Computed values

With PET-MAD-S 1.6+D3(BJ) (machine-learned potential), we obtain for ordered Cs0.2K0.6Rb0.2F (Cm, #8) a bulk modulus of 33 GPa.
Calculations on Ti2NbAl3 (Cmmm, #65) with r2SCAN (remark: without LO-TO splitting) yield a top optical phonon of 324 cm⁻¹.
Calculations on Ca2PF (Pmmn) with HSE06 (remark: without LO-TO splitting) yield a top optical phonon of 335 cm⁻¹.
Calculations on ordered Mg0.75Cd0.25O (Cmmm, #65) with BEEF-vdW yield a lowest optical phonon at the zone centre (negative if imaginary) of 146.8 cm⁻¹.
Calculations on PdIn3Zn4 (P4/mmm) with HISS yield a calculated band gap of 0.00 eV.
With PBEsol, we obtain for Zr4Pt3NiGe4 (R3m, #160) a hole mass (harmonic mean over directions) of 0.505 m_e, a shear modulus (Hill average) of 67.72 GPa, a Young's modulus (Hill average) of 177.5 GPa, an elastic constant C11 of 249.8 GPa and an elastic constant C12 of 112.8 GPa.
Calculations on CuAg (I4_1/amd, #141) with r2SCAN+SOC yield a density of states within about 0.2 eV of the Fermi level of 0.282 states/eV per atom and a mean Fermi velocity of 11.81 10⁵ m/s.
Calculations on MgMnSe2 (Cm) with PBEsol+DMFT (remark: not the ground state) yield a calculated band gap of 2.54 eV.
With HISS, we obtain for ordered Sn0.75Ge0.25O2 (R-3, #148) a highest zone-centre vibration of the computed cell of 738.9 cm⁻¹ and an energy of mixing from SnO2 and GeO2 in the Pa-3 structure of 5.899 meV/atom.
With r2SCAN, we obtain for In3Ga5P2As6 (R3m) (at 2 GPa) a lattice constant a of 4.044 Å, a lattice constant c of 79.79 Å, a density of 5.309 g/cm³, a mean distance to the nearest neighbour of 2.450 Å, a shortest distance from P to its first shell of neighbours of 2.350 Å and a longest distance from P to its first shell of neighbours of 2.532 Å.
With mBJ, we obtain for Ti3Pt3Ge2C (I-4m2, #119) a mean electron mass of 0.46 electron masses.
Calculations on PbSb2O6 (lead metaantimonate) (C2/m, #12) with LDA+U yield a mean electron mass of 0.48 electron masses.
With LDA, we obtain for ordered Ga0.75Al0.25Sb0.5As0.5 (Pm, #6) (remark: doubtful: it includes the strain energy of another functional's geometry) an energy of formation of -0.21 eV per atom.
With PBEsol, we obtain for ScNbB2 (Amm2, #38) a lowest optical phonon at the zone centre (negative if imaginary) of 262.6 cm⁻¹, an electron-phonon coupling constant λ of 0.453 and an electrons' mean free path at 300 K of 3.873 nm.
With r2SCAN, we obtain for VNb2CN2 (Amm2) a density of states within about 0.2 eV of the Fermi level of 0.496 states/eV per atom, a Drude plasma energy (mean over directions) of 3.350 eV and a resistivity times mean free path, ρλ (mean over directions) of 14.19 10⁻¹⁶ Ω m².
Calculations on NbPd3 (P6_3/mmc, #194) with rMS-RPBEl yield a density of states within about 0.2 eV of the Fermi level of 0.551 states/eV per atom.
With PET-OMat-S (machine-learned potential), we obtain for Ca2AlSi3 (Imm2, #44) a bulk modulus of 58 GPa.
Calculations on ScCd3AlO6 (R3m) with GW (G0W0 from PBEsol) yield a calculated band gap of 1.80 eV.
With PBEsol, we obtain for Ag5Cu (P4/mmm, #123) a resistivity at 300 K of 2.1 μΩ cm.
Calculations on ordered Ba0.5Ca0.5AgAs0.5P0.5 (C2/m, #12) with PBEsol yield an energy of formation of -0.79 eV per atom.
With LDA, we obtain for YGe2 (I4/mmm, #139) an energy of formation of -0.47 eV per atom.
Calculations on ordered Hg0.5Zn0.5Se0.75Te0.25 (C2, #5) with WC (remark: doubtful: it includes the strain energy of another functional's geometry) yield an energy of formation of -0.39 eV per atom.
With r2SCAN, we obtain for ordered Si0.5Ge0.25Sn0.25 (R3m, #160) (P = 8 GPa) a density of states within about 0.2 eV of the Fermi level of 0.062 states/eV per atom.
With PET-OMat-S (machine-learned potential), we obtain for V2MoIr (Fm-3m, #225) an energy of formation of -0.34 eV per atom.